Computed values

crystal; symmetry; case; method; remark; result
amorphous-phase Ga₂O₃; -; Ga atom (bonded to 5 O at 1.89 to 2.16 Å) (the higher in coupling of 2 such), defect-free, melt-quenched sample 6; r2SCAN with semicore states; "such values missed their lab check; a learned potential made the glass"; ⁷¹Ga quadrupole coupling C_Q (eQV_zz/h) 22.2 MHz
clean monoclinic ZrO₂(001) slab; -; "surface O atom (bonded to H and 2 Zr; donating an H bond to O; 0.1 Å above the adsorbate-free surface's top heavy atom) beside reacted acetylacetone (enol) (split into C5H7O2 (on Zr) and H (on O)), surface concentration Γ = 0.93 nm⁻²"; r2SCAN on r2SCAN+rVV10 geometries; "the surface is metastable, as it has a lower form; other products may be lower"; "ground-state partial charge on O from Bader analysis -1.40 e; atoms-in-molecules (AIM) charge on O with the core vacancy present and its charge counted -0.85 e"
a-InZnO (In:Zn = 5:1); -; "In atom (bonded to 5 O; to 6 O without the defect; 2.38 Å from the defect) at an O vacancy (charge +2; the missing O was bonded to 3 In; nearest metals In at 2.3 Å, In at 2.4 Å, In at 2.4 Å, In at 3.2 Å and In at 3.5 Å)"; r²SCAN; "not checked against measurements; a learned potential made the glass; without the cell's charged background, about 0.2 eV higher per unit of positive charge; with the core hole its sign may differ"; "initial-state In 1s core-level binding energy shift relative to the In average in the defect-free film 0.05 eV; In 1s BE shift (initial state only, same atom, defective minus pristine) 0.47 eV"
α-quartz SiO₂; No. 154; C-K pair (C_O–Kᵢ), charge 0, spin 1/2, about C1 symmetry, nucleus: Si with 3 O at 1.61 to 1.62 Å and 1 C at 1.82 Å, 1.82 Å from the atom with the most spin; DD-PBE0 on HSE06 geometries; -; integrated spin magnetization in the atom's Voronoi volume 0.012 electrons
gaseous Hf(CF3)(NMe2)3; -; name: tris(dimethylamido)(trifluoromethyl)hafnium; binary-encounter-Bethe (BEB) theory on Hartree-Fock orbitals with an ωB97M-V threshold; not checked against measurements; "Maxwellian EII rate coefficient at kT_e = 2 eV 8.5e-16 m³/s; Maxwellian EII rate coefficient at kT_e = 3 eV 5.8e-15 m³/s; Maxwellian EII rate coefficient at kT_e = 5 eV 3.5e-14 m³/s; Maxwellian EII rate coefficient at kT_e = 10 eV 1.9e-13 m³/s"
Si2N2O; Cmc21; B on Si's site next to P on Si's site, charge -1, spin 1/2, about C1 symmetry; DD-PBE0 on HSE06 geometries; this charge is never the stable one; "total spin population on the B atoms 0.06 electrons; total spin population on the N atoms 0.27 electrons; total spin population on the O atoms 0.14 electrons; total spin population on the P atoms 0.42 electrons; total spin population on the Si atoms 0.12 electrons"
H₃PO₄-mediated Sn–O bond scission in the SnO₂ model cluster Sn(OH)₃-OSn(OH)₃ in water; -; no further explicit waters, etchant at 1 mol/L, a path on which the metal first binds the new group; r2SCAN-D4/SMD//B3LYP-D4; "this method missed its lab check; in ωB97M-V/SMD it lies below a neighboring minimum, so is no barrier from that side; includes the metal's uptake of water; the metal may hold too few waters; forms with a further bridge, which can be much lower, were left out"; TS4 Gibbs energy ΔG referenced to the separate reactants at 25 °C (Sn–O bond rupture) -16.8 kJ mol⁻¹
HfC; No. 225; vacancy-assisted La migration, substitutional on the Hf site, paired with V_Hf; RPBE on r2SCAN geometries; "not checked against measurements; an upper bound; a lower path may be missing; activation energies built on it missed their lab check"; "migration barrier in all three dimensions 4.59 eV; maximum saddle-point energy of the dopant-moving jumps, with the lowest dopant–vacancy pair as zero 4.59 eV"
a-GaZnO (Ga:Zn = 1:1); -; "Ga atom (neighbours O at 1.81, 1.82 and 1.88 Å; H at 1.66 Å; nearest metal Zn at 2.93 Å; 1.66 Å from the defect) at an O vacancy holding two H (charge +2; as one H on metal and a hydroxyl; the missing O was bonded to 2 Ga and 1 Zn; nearest metals Zn at 1.7 Å, Ga at 1.8 Å, Ga at 3.0 Å, Ga at 3.1 Å and Ga at 3.6 Å)"; r2SCAN ΔSCF; "not checked against measurements; a learned potential made the glass; includes a lasting rearrangement of the glass; without the cell's charged background, about 0.2 eV higher per unit of positive charge"; gallium 2p core-level binding energy minus its mean value in the film without defects 0.45 eV
diamond-cubic Ge; Fd-3m; C on Ge's site next to Sn on Ge's site, at the measured lattice, charge 0, C3v symmetry; RPBE; -; ⟨d(C–Ge)⟩ (defect C, 3 neighbors, 64-site cell, 1 k-point) 2.075 angstrom
bare Pt(111); -; "surface Pt atom (bonded to 9 Pt, and to Si of the adsorbate; 0.1 Å above the adsorbate-free surface's top heavy atom; one of 2 alike) beside reacted SiH2I2 (split into SiH (on Pt), H (on Pt) and 2 × I (on Pt)), coverage 0.94 per nm²"; r2SCAN ΔSCF on r2SCAN+rVV10 geometries; "its lab check passed, but had no case like this; other products may be lower"; "Pt 4f7/2 binding energy (referenced to the Fermi level, calibrated to one measured line) 71.39 eV; platinum 4f7/2 core-electron binding energy shift (ΔCEBE) from the same level in the substrate 0.33 eV; initial-state component of the Pt 4f7/2 binding energy shift with respect to the substrate line -0.10 eV; ΔBE_final(Pt 4f7/2) vs. substrate peak 0.43 eV"
hydroxylated monoclinic HfO2(-111), with 2.3 terminal OH and 2.3 bridging OH per nm²; -; "reaction O-AlMeCl* + H2O → O-AlCl(OH)* + CH4 (co-reactant's ligand exchange; following O-H* + AlMe2Cl → O-AlMeCl* + CH4; the grafted Al is bonded to one O and one OH of the surface), 1.31 nm² cell"; RPBE//r2SCAN+rVV10; "r2SCAN+rVV10 missed its lab check on barriers; a higher saddle may lie on the way; a lower path may exist; the barrier may be largely the molecule's release from another site"; "Ea (relative to the adsorbed state) 1.56 eV; ΔE‡ measured from the infinitely separated reactants 0.84 eV; barrier for the back reaction of the adsorbed products 1.97 eV"